* I4/mcm TlInSe2(100) on R-3m KNdTe2(0001): r2SCAN+rVV10 with HSE06 band edges (remark: 4f levels left out) hole barrier from TlInSe2 into KNdTe2 -1.45 eV, electron barrier from KNdTe2 into TlInSe2 -2.09 eV
* cubic TbNiSb (100) on top of cubic Si (100), coincidence cell 2: r2SCAN+rVV10 with HSE06 band edges (remark: 4f levels left out) hole barrier from TbNiSb into Si 0.373 eV, electron barrier from Si into TbNiSb -0.295 eV
* cubic OsSi (100) on top of tetragonal CaO2 (001): r2SCAN+rVV10 with HSE06 band edges hole barrier from OsSi into CaO2 3.31 eV, electron barrier from CaO2 into OsSi -1.01 eV
* tetragonal SrO2 (001) on top of high-temperature BaSiO3 (001): r2SCAN+rVV10 with HSE06 band edges hole barrier from SrO2 into BaSiO3 0.956 eV, electron barrier from BaSiO3 into SrO2 -0.799 eV
* orthorhombic Rb2PtS2 (013) on top of cubic Si (110): r2SCAN+rVV10 with HSE06 band edges hole barrier from Rb2PtS2 into Si -1.08 eV, electron barrier from Si into Rb2PtS2 0.213 eV
* tetragonal HgCdTe2 (112) [zincblende (110)] on top of tetragonal CuGaS2 (110): r2SCAN+rVV10 with HSE06 band edges hole barrier from HgCdTe2 into CuGaS2 0.470 eV, electron barrier from CuGaS2 into HgCdTe2 -1.28 eV
* chalcopyrite CaGeN2 (101) on top of cubic Rb2Te (111): r2SCAN+rVV10 with HSE06 band edges hole barrier from CaGeN2 into Rb2Te 0.189 eV, electron barrier from Rb2Te into CaGeN2 1.68 eV
* wurtzite-stannite Cu2HgSiS4 (110) on top of orthorhombic AlGaN2 (110) [wurtzite (10-10)], coincidence cell 2: r2SCAN+rVV10 with HSE06 band edges hole barrier from Cu2HgSiS4 into AlGaN2 1.71 eV, electron barrier from AlGaN2 into Cu2HgSiS4 -1.04 eV
* Fm-3m CdF2(110) on Cmcm Ta3N5(001): r2SCAN+rVV10 with HSE06 band edges hole barrier from CdF2 into Ta3N5 -2.64 eV, electron barrier from Ta3N5 into CdF2 0.347 eV
* hexagonal ZnO (11-20) on top of pyroxene-type BiGaO3 (001): r2SCAN+rVV10 with HSE06 band edges hole barrier from ZnO into BiGaO3 -0.404 eV, electron barrier from BiGaO3 into ZnO -0.823 eV
* Fm-3m PbSe(110) on P3221 SiO2(01-11): r2SCAN+rVV10 with HSE06 band edges hole barrier from PbSe into SiO2 3.65 eV, electron barrier from SiO2 into PbSe -3.90 eV
* tetragonal Ba2PbO4 (001) on top of SiO2 (001) (P41212): r2SCAN+rVV10 with HSE06 band edges hole barrier from Ba2PbO4 into SiO2 1.41 eV, electron barrier from SiO2 into Ba2PbO4 -3.73 eV
* orthorhombic Sr2In2O5 (100) on top of monoclinic Al2O3 (100): r2SCAN+rVV10 with HSE06 band edges hole barrier from Sr2In2O5 into Al2O3 1.27 eV, electron barrier from Al2O3 into Sr2In2O5 -3.07 eV
* cubic BaO (100) on top of cubic GaN (100): r2SCAN+rVV10 with HSE06 band edges hole barrier from BaO into GaN -1.32 eV, electron barrier from GaN into BaO -1.10 eV
* cubic BaSnO3 (110) on top of tetragonal La2O2Te (103): r2SCAN+rVV10 with HSE06 band edges hole barrier from BaSnO3 into La2O2Te -2.59 eV, electron barrier from La2O2Te into BaSnO3 -2.63 eV
* rhombohedral BaTiF6 (11-20) on top of rhombohedral Al2O3 (0001): r2SCAN+rVV10 with HSE06 band edges hole barrier from BaTiF6 into Al2O3 -2.09 eV, electron barrier from Al2O3 into BaTiF6 -3.65 eV